DFT results

- I41/amd YSi2(101) on P63/mmc Sc2O2S(0001): r2SCAN+rVV10 minimum atom–atom distance between film and substrate 1.84 Å, interface dipole potential 0.36 eV
- WP2(111) deposited on Te2SO7(110): r2SCAN+rVV10 minimum atom–atom distance between film and substrate 1.60 Å, interface dipole potential -1.19 eV
- P6422 TaSi2(10-10) on P-4m2 AlInP2(112) [zincblende (110)]: r2SCAN+rVV10 minimum atom–atom distance between film and substrate 2.31 Å, interface dipole potential -1.02 eV
- PdCu3(110) deposited on c-BN(110): r2SCAN+rVV10 minimum atom–atom distance between film and substrate 2.08 Å, interface dipole potential -0.67 eV
- SiTe2(10-10) deposited on LaVO4(001): r2SCAN+rVV10 minimum atom–atom distance between film and substrate 3.15 Å, interface dipole potential -1.62 eV
- TiAl(001) deposited on GeAsSe(001): r2SCAN+rVV10 minimum atom–atom distance between film and substrate 2.45 Å, interface dipole potential -0.20 eV
- Zr(0001) deposited on InGaP2(112) [zincblende (110)]: r2SCAN+rVV10 minimum atom–atom distance between film and substrate 2.62 Å, interface dipole potential 0.00 eV
- P63/mmc AuSn(10-10) on Pca21 Bi2MoO6(110): r2SCAN+rVV10 minimum atom–atom distance between film and substrate 2.12 Å, interface dipole potential 0.32 eV
- Cu2SnTe3(121) deposited on Nb2O5(100): r2SCAN+rVV10 minimum atom–atom distance between film and substrate 2.12 Å, interface dipole potential -0.08 eV
- YGa2(11-20) deposited on Fe3Al2Si3(001): r2SCAN+rVV10 minimum atom–atom distance between film and substrate 2.34 Å, interface dipole potential -0.20 eV
- WB2(0001) deposited on InGaN2(100) [wurtzite (11-20)]: r2SCAN+rVV10 minimum atom–atom distance between film and substrate 1.99 Å, interface dipole potential 1.14 eV
- LaMg2(111) deposited on InSiTe3(0001): r2SCAN+rVV10 minimum atom–atom distance between film and substrate 2.73 Å, interface dipole potential -1.47 eV